Simulation summary

Bi2CN17 (space group P1), far pair
functional: DD-r²SCANH
remark: doubtful
calculated widest gap near the Fermi level: 2.107 eV

GaIr2SiY (space group P4/nmm), scandium on the yttrium site (Sc_Y), 1 in 8
functional: GGA-PBEsol
density of states within about 0.4 eV of the Fermi level: 0.428 states/eV per atom

CoCrTi2 (space group Fm-3m), zirconium on the titanium site (Zr_Ti), 1 in 16
functional: r²SCAN
remark: doubtful
lattice constant a: 6.061 Å
mean distance from the doped site to its 8 nearest neighbours: 2.669 Å
change in volume per atom: 1.877 %

(0 1 0)-oriented Hf2N5NbZr2 surface (space group Imm2), 9.0 Å film
functional: v2-sregTM
density of states within about 0.2 eV of the Fermi level: 0.343 states/eV per atom

Ga5HfMg2 (space group P-1)
functional: OFR2
remark: doubtful
density of states within about 0.4 eV of the Fermi level: 0.361 states/eV per atom

LaZn3Al (space group I4mm), (100) surface, 8.6 Å film
functional: SevenNet-l3i5 (machine-learned potential)
surface energy: 0.9 J/m²

(0 1 0)-oriented AlGaS2Se surface (space group Cm), 11.2 Å film
functional: GGA-PBEsol
calculated smallest direct gap: 1.895 eV

(1 0 0)-oriented Hf2Mg3N6Ti surface (space group C2/m), 19.8 Å film
functional: optB86b-vdW
remark: doubtful: it includes the strain energy of another functional's geometry
surface energy: 1.4 J/m²

GdTaO4 (space group P2/c), Ru substituting for Ta, 1 in 4
functional: r²SCAN
remark: doubtful: it includes the strain energy of another functional's geometry
substitution energy: 7.8 eV

I3OW (space group P4_2/mnm), neutral copper interstitial (Cu_i), 40-atom cell
functional: rVV10
largest spin moment on one atom: 0.535 μB

CoS2Ti6 (space group P31m), neutral vacant sulfur site (Vac_S), 27-atom cell
functional: r²SCAN
density of states within about 0.4 eV of the Fermi level: 0.868 states/eV per atom

(1 0 0)-oriented Fe2IrRh6 surface (space group C2/m), 12.4 Å film
functional: HSE
magnetic moment: 1.1 μB per atom